Calculated properties

tetragonal RbCdAs (space group #129)
functional: DFT (r2SCAN)
shear modulus of elasticity: 15 GPa
Young's modulus of elasticity: 38 GPa

Zr4C3Bi2 (space group P-3m1)
functional: r2SCAN+rVV10
magnetic moment per atom: 0.00 Bohr magnetons per atom

tetragonal SrAg2V4O12(100) surface (space group #125)
functional: DFT (r2SCAN)
surface formation energy: 0.61 J/m2

rhombohedral Ge3P2Se3(10-11) surface (space group #160)
functional: r2SCAN+D4
remark: may be polar
surface formation energy: 0.27 J/m2

orthorhombic Cs2Li2CuGaSe4 (space group #21)
functional: DFT (r2SCAN)
shear modulus of elasticity: 16 GPa
Young's modulus of elasticity: 40 GPa

cubic Ni2ZrSn (space group #225)
functional: DFT (r2SCAN)
incompressibility: 162 GPa

Mg9PdSi10P20 (space group P1)
functional: DFT (r2SCAN)
volume per atom: 20.6 Å^3/atom

orthorhombic SrZn3Al2 (space group #65)
functional: DFT (r2SCAN)
ρ: 4.93 g/cm³
energy relative to competing phases: 46 meV per atom
E_coh per atom: 2.48 eV per atom
electronic density of states at the Fermi level N(EF): 0.24 per eV per atom

monoclinic CdBeSeS (space group #9), carriers: holes
functional: hybrid DFT (HSE06)
smallest principal hole effective mass (HSE06): 0.22 m₀
largest eigenvalue of the HSE06 hole effective mass tensor: 1.87 m₀
assured m*_DOS,h (HSE06): 0.65 m₀
hole Fermi surface complexity factor (HSE06): 1.5
assured HSE06 complexity factor for holes: 1.5
minimum same-k energy spacing between the topmost valence band and the next near the valence band maximum in HSE06: 0.17 eV

tetragonal CdBe4Te5 (space group #82)
functional: r2SCAN+rVV10
ρ: 5.34 g/cm³
energy relative to competing phases: 23 meV per atom
E_coh per atom: 3.39 eV per atom

LiDyO2 (space group P21/c)
functional: DFT (r2SCAN)
remark: 4f moments left out
magnetic moment per atom: 0.00 Bohr magnetons per atom

orthorhombic Ti2V5W5Cd6 (space group #38)
functional: DFT (r2SCAN)
elongation of the equilibrium crystal shape: 1.01
Wulff shape flatness: 2.57
dominant facet family's share of the equilibrium crystal shape (ECS) area: 56 %
mean specific surface energy of the Wulff polyhedron: 1.29 J/m2
formation energy of a 5 nm nanoparticle: 0.173 eV per atom
particle sphericity from the Wulff construction: 0.78

Ni13FeO14 (space group C2/m)
functional: r2SCAN+U
E_f: -1.25 eV per atom

Na13Nb4O17 (space group P-1)
functional: DFT (r2SCAN)
ρ: 3.80 g/cm³
energy relative to competing phases: 21 meV per atom
E_coh per atom: 4.93 eV per atom

monoclinic Mn2FeN3 (space group #15)
functional: DFT (r2SCAN)
theoretical electronic band gap: 0.09 eV

tetragonal SrAgCuSiSe4 (space group #82)
functional: hybrid DFT (HSE06)
magnetic moment per atom: 0.00 Bohr magnetons per atom

trigonal PbMgTeO6(0001) surface (space group #150)
functional: DFT (r2SCAN)
adsorption energy of atomic hydrogen on a surface anion: -1.52 eV

monoclinic CaLaAlGeN4 (space group #4)
functional: r2SCAN+U, at the ground state's structure
estimated depth of the Ce³⁺ 5d level below the conduction band edge: 0.53 eV

orthorhombic Cs2Zn3Se4 (space group #72), neutral Zn vacancy (VZn), Zn-rich conditions
functional: r2SCAN+rVV10
defect formation enthalpy ΔHf: 3.24 eV

rhombohedral AgCu3I4 (space group #160)
functional: DFT (r2SCAN)
theoretical electronic band gap: 1.49 eV

monoclinic AsTeSe (space group #12)
functional: r2SCAN+rVV10
magnetic moment per atom: 0.00 Bohr magnetons per atom

MgHfAs2 (space group P3m1)
functional: DFT (r2SCAN)
theoretical min. direct gap: 1.02 eV

W4Mo (space group I4/mmm), (107) surface
functional: DFT (r2SCAN)
surface formation energy: 3.65 J/m2

monoclinic ScHf6Zr3N12 (space group #10)
functional: DFT-LDA
incompressibility: 238 GPa